DFT results

compound & symmetry & system & theory & remark & result \\
\hline
α-cristobalite SiO2(101) with 4.9 Si-CH3 per nm² & - & O atom (in O2; bonded to O, and to C of the surface) of reacted O2 (turned into CH3O2 (with CH3 from the slab, on Si)), coverage 0.61 per nm² & r²SCAN on r²SCAN+rVV10 geometries & other products may be lower & Bader atomic charge q(O) in the electronic ground state -0.60 e \\
IGZO & P2/m & vacancy–Al complex (VZn–AlGa), Ga and Zn ordered in rows, charge -2, atom: O with 1 Al at 1.76 Å, 1 Ga at 1.83 Å and 1 Zn at 2.14 Å, 1.8 Å from the defect & DFT-r2SCAN & - & ground-state q$_{Bader}$(O) -1.43 e; O Bader charge variation ΔQ with respect to the perfect lattice -0.13 e \\
corundum (aluminum oxide) & - & Pt interstitial defect (Pt$_\text{i}$), defect charge of 0 & DFT-r2SCAN & - & atoms-in-molecules (AIM) charge of one oxygen atom 2.6 Å from the defect's center -1.64 e; atoms-in-molecules (AIM) charge of one aluminum atom 2.6 Å from the defect's center 2.51 e; mean QTAIM charge q(O) of 2 atoms 2.8 Å from the centre of the defect -1.67 e; atoms-in-molecules (AIM) charge of one oxygen atom 2.9 Å from the defect's center -1.67 e; atoms-in-molecules (AIM) charge of one aluminum atom 2.9 Å from the defect's center 2.51 e; mean QTAIM charge q(O) of 2 atoms 3.3 Å from the centre of the defect -1.67 e \\
hydroxylated monoclinic HfO2(-111), with 2.3 terminal OH and 2.3 bridging OH per nm² & - & surface O atom (bonded to 3 Hf, and to Ta of the adsorbate; 1.0 Å below the adsorbate-free surface's top heavy atom) beside the adsorbed product of the step O-H* + TaCl5 → O-TaCl4* + HCl, coverage 0.76 per nm² & r²SCAN on r²SCAN+rVV10 geometries & the product may have lower forms & Bader atomic charge q(O) in the electronic ground state -1.33 e; final-state partial charge on O from Bader analysis, including the charge of the core hole -0.83 e \\